compound  theory  spacing [Å]
interface between Pt(001) and TiSi2(001) (C49 type)  r²SCAN+rVV10  1.42
interface between La(001) and Sr-terminated orthorhombic perovskite-type SrHfO3(010)  r²SCAN+rVV10  2.61
Os(0001) on Al2O3(01−12) (corundum structure)  r²SCAN+rVV10  2.12
interface between Mo(110) and fluorite-type CaF2(110)  r²SCAN+rVV10  2.35